First-principles data

H on O's site in a stack of monoclinic ZrO2(010) between TiN(001) electrodes with 5.5 more O per nm², 3-fold Zr-coordinated site in m-ZrO2, 10.0 Å from the electrode's outermost plane at interface 1, 9.2×10¹³ cm⁻²; LAK (remark: one site in one model; not checked against measurements); formation energy at the electrode's Fermi level (against H2 molecules and O2 molecules): 4.61 eV
C occupying one O lattice site in an orthorhombic-phase Hf₀.₅Zr₀.₅O₂ stack with W(001) contacts on both sides, outermost electrode layer at interface 1, site coordinated by 2 Hf + 1 W, 7.5×10¹³ cm⁻²; r2SCAN (remark: one site in one model; the defect moves or rebonds away from this site; not checked against measurements); formation energy at the electrode's Fermi level (against graphite and O2 molecules): 4.00 eV
oxygen vacancy in TaN(001)/a-Al2O3/TaN(001) stack with 4.8 extra O atoms per nm², 5.7 angstrom from the electrode's outer atomic plane at interface no. 2, inside non-crystalline Al2O3, bonding partners 3 Al, 8.0×10¹³ per square centimetre; HSE06 (remark: one site in one model; includes a wider rearrangement of the stack; not checked against measurements); formation energy at the electrode's Fermi level (against O2 molecules): 6.49 eV; scavenging energy to move this site's O into the electrode (negative if favourable) (between the electrode's inner atoms): 6.01 eV; energy to move this site's O to the nearer interface (negative if favourable): 3.68 eV
O vacancy in a stack of orthorhombic Hf0.5Zr0.5O2 between TiN(111) electrodes, 1.4 Å from the outermost atomic plane of the electrode at interface 2, coordinated by 2 Hf and 3 Ti, 6.3×10¹³ cm⁻²; r2SCAN (remark: one site in one model; far spins add noise; not checked against measurements); formation energy at the electrode's Fermi level (against O2 molecules): 5.38 eV; scavenging energy to move this site's O into the electrode (negative if favourable) (between the electrode's inner atoms): 6.53 eV; scavenging energy to move this site's O into the electrode (negative if favourable) (in a vacancy of N that the electrode already has): 0.52 eV; energy to move this site's O to the nearer interface (negative if favourable): -0.45 eV
O_i in a stack of amorphous SiO2 between W(110) electrodes at 1.8 excess O per square nanometre, 1.2 Å from the outermost electrode layer at interface 1, areal density 8.8×10¹³ cm⁻²; HSE06 (remark: one site in one model; not checked against measurements); formation energy at the electrode's Fermi level (against O2 molecules): -4.01 eV
Si_Hf substitution in the W(110)/amorphous HfO2/W(110) sandwich containing 6.2 extra O per nm², 3.2 angstrom from the electrode's outer atomic plane at interface no. 1, inside non-crystalline HfO2, bonding partners 7 O, 8.8×10¹³ per square centimetre; PBEsol (remark: one site in one model; includes a wider rearrangement of the stack; not checked against measurements); formation energy at the electrode's Fermi level (against Si and hcp Hf): 3.02 eV
interstitial O in a heterostructure of monoclinic HfO2(010) between TiN(001) electrodes, in m-HfO2, 9.4 Å from the electrode surface plane at interface 1, areal density 9.4×10¹³ cm⁻²; r2SCAN (remark: one site in one model; the defect moves or rebonds away from this site; includes a wider rearrangement of the stack; a lone defect's would differ; only one void was searched; not checked against measurements); formation energy at the electrode's Fermi level (against O2 molecules): -5.11 eV
an O vacancy in a stack of amorphous Al2O3 between W(110) electrodes, 8.4 Å from the electrode's outer plane at interface 2, in the amorphous Al2O3, at a site bonded to 3 Al, 8.8×10¹³ per cm²; HSE06 (remark: one site in one model; includes a wider rearrangement of the stack; a lone defect's would differ; not checked against measurements); formation energy at the electrode's Fermi level (against O2 molecules): 6.34 eV; scavenging energy to move this site's O into the electrode (negative if favourable) (between the electrode's inner atoms): 7.05 eV; energy to move this site's O to the nearer interface (negative if favourable): 2.26 eV
Mo vacancy in a stack of amorphous Al2O3 between Mo(110) electrodes with 6.2 more O per nm², 4.4 Å deep in the electrode from interface 1, site with 14 Mo nearest neighbours, areal density 8.9×10¹³ cm⁻²; r2SCAN (remark: one site in one model; not checked against measurements); formation energy at the electrode's Fermi level (against bcc Mo): 3.06 eV
an O vacancy in a stack of monoclinic HfO2(010) between Mo(110) electrodes with 5.6 more O per nm², 7.3 Å from the electrode's outer plane at interface 1, in the monoclinic HfO2, at a site bonded to 3 Hf, 9.4×10¹³ per cm²; HSE06 (remark: one site in one model; not checked against measurements); formation energy at the electrode's Fermi level (against O2 molecules): 6.52 eV; scavenging energy to move this site's O into the electrode (negative if favourable) (between the electrode's inner atoms): 6.01 eV; energy to move this site's O to the nearer interface (negative if favourable): 2.83 eV
interstitial O in a stack of amorphous HfO2 between TaN(001) electrodes, 1.9 Å from the electrode's outer plane at interface 2, 8.0×10¹³ per cm²; r2SCAN (remark: one site in one model; includes a wider rearrangement of the stack; not checked against measurements); formation energy at the electrode's Fermi level (against O2 molecules): -4.21 eV
N on O's site in a stack of amorphous HfO2 and amorphous SiO2 between TiN(001) electrodes with 1.7 more O per nm², 10.5 Å from the electrode's outer plane at interface 1 (with the amorphous HfO2) and 1.7 Å from the boundary between the oxides, in the amorphous HfO2, at a site bonded to 3 Hf, 8.6×10¹³ per cm²; LAK (remark: one site in one model; includes a wider rearrangement of the stack; not checked against measurements); formation energy at the electrode's Fermi level (against N2 molecules and O2 molecules): 2.39 eV